First-principles data

| Crystal | Case | Method | Interatomic distance r(Zn-S) for the bond to the departing group [Å] | abs(ν$_{imag}$) [1/cm] | Interatomic distance r(Zn-Br) for the developing bond [Å] | ∠(incoming group···central atom–leaving group) [°] |
|---|---|---|---|---|---|---|
| transition state in the aqueous cleavage of the Zn-S bond of Zn(OH)(H2O)2-SH (a cluster model of ZnS) by HBr | 3 further explicit waters, etchant at 1 mol/L, its parts already together, direct path with no adduct; at this point: Zn-Br forms and Zn-S breaks | B3LYP-D4/C-PCM | 3.018 | 95 | 2.483 | 168 |